Q: What does WC give for NiAs-type molybdenum mononitride (+5.4% shear strain between [11-20] and [1-100])?
A: The average DOS within approximately ±0.2 eV of the Fermi level is 0.494 states/eV per atom and the average electron speed at the Fermi level is 6.610 10⁵ m/s.

Q: What does HSE06 give for MgGa2SnO6 (space group R3)?
A: The calculated lowest direct bandgap is 4.438 eV, the mh* (harmonic average over directions) is 1.544 m0 and the median ħω of optical transitions is 11.51 eV.

Q: What does MACE-MPA-0 (machine-learned potential) give for orthorhombic SrCaPd2O6 (space group Amm2, no. 38) (-1.6% uniaxial strain along [010])?
A: The average volume per atom is 12.1 Å³/atom.

Task: estimate the GGA-PBEsol result for Ti2AlC MAX phase (space group P63/mmc).
Answer: average DOS within approximately ±0.2 eV of the Fermi level 0.335 states/eV per atom

Task: estimate the GAM result for monoclinic Hf2Pd3Au4 (space group C2/m, no. 12) (+0.8% uniaxial strain along [010]).
Answer: average volume per atom 17.8 Å³/atom

Task: estimate the r²SCAN result for Sc2TeS (space group R-3m).
Answer: average DOS within approximately ±0.2 eV of the Fermi level 0.448 states/eV per atom and average electron speed at the Fermi level 2.846 10⁵ m/s

Task: estimate the r2SCAN+D3(BJ) result for monoclinic SbTeSe4 (space group C2/m, no. 12) (C2/m order).
Answer: average volume per atom 26.8 Å³/atom

Task: estimate the HSE06 result for rhombohedral LiH3N3C3O3Cl (space group R3m, no. 160).
Answer: calculated lowest direct bandgap 6.445 eV

Task: estimate the r²SCAN result for monoclinic Hg3ZnTe4 (space group Pc, no. 7).
Answer: average volume per atom 33.7 Å³/atom

Q: What does PBEsol+DMFT give for hexagonal Ta2Cr2AlC3 (space group P6_3/mmc, no. 194) (-0.5% biaxial strain in the (0001) plane)?
A: The calculated E_gap is 0.00 eV.

Task: estimate the r²SCAN result for rhombohedral NiB4 (space group R-3m, no. 166).
Answer: formation energy from the elements -0.03 eV atom⁻¹

Q: What does GGA-PBEsol give for Co4Zn (space group I4/m) (spins parallel)?
A: The largest single-site spin moment (m_max) is 1.502 Bohr magnetons, the average DOS within approximately ±0.4 eV of the Fermi level is 1.163 states/eV per atom and the DOS spin polarization near EF is -64.04 %.

Q: What does r²SCAN give for tetragonal CsRbLi2Te2 (space group P4mm, no. 99)?
A: The lowest zone-center optical phonon frequency (negative if imaginary) is 52.17 cm-1.

Q: What does GGA-PBEsol give for orthorhombic Os2Au5Si (space group Pbam, no. 55)?
A: The average volume per atom is 15.7 Å³/atom.

Task: estimate the GGA-PBEsol result for trigonal Rb2AgCrI6 (space group P-3m1, no. 164) (no spin).
Answer: average volume per atom 36.7 Å³/atom

Task: estimate the SOGGA result for cubic ZrAg2Ga (space group Fm-3m, no. 225) (remark: without LO-TO splitting).
Answer: ω_max(Γ) 179 cm-1

Task: estimate the SOGGA11 result for orthorhombic GeSiC (space group Ima2, no. 46).
Answer: average DOS within approximately ±0.2 eV of the Fermi level 0.401 states/eV per atom

Q: What does rev-vdW-DF2 give for tetragonal C2HgN2 (space group I-42d, no. 122) (at 6 GPa)?
A: The electron band mass is 1.01 m0.

Q: What does GGA-PBEsol give for orthorhombic TiNbRu2Co2 (space group Imm2, no. 44) (+2.25% biaxial strain in the (010) plane)?
A: The average volume per atom is 13.9 Å³/atom.

Q: What does HSE06 give for rhombohedral BaGa2GeO6 (space group R-3, no. 148)?
A: The electron band mass is 0.38 m0.

Q: What does rev-vdW-DF2 give for monoclinic PdCrSe4 (space group P2/m, no. 10) (no spin)?
A: The average volume per atom is 19.7 Å³/atom.

Q: What does GFN1-xTB (tight binding) give for trigonal WMo2S4Se2 (space group P3m1, no. 156) (remark: doubtful: it relaxed to a cell whose proportions differ from the given one's by over 8%)?
A: The average volume per atom is 18.6 Å³/atom.

Task: estimate the r²SCAN result for tetragonal VCuAl (space group P4/nmm, no. 129) (-0.5% biaxial strain in the (100) plane).
Answer: lattice parameter c 8.393 angstrom, D_calc 5.947 g/cm^3, average nearest-neighbor distance 2.505 angstrom, shortest bond length from Al to its first coordination sphere 2.539 angstrom, longest center-to-vertex distance in the Al coordination polyhedron 3.084 angstrom and out-of-plane strain normal to (100) 0.518 %

Q: What does GGA-PBEsol give for cubic Sc3As4 (space group I-43d, no. 220)?
A: The average DOS within approximately ±0.4 eV of the Fermi level is 0.629 states/eV per atom.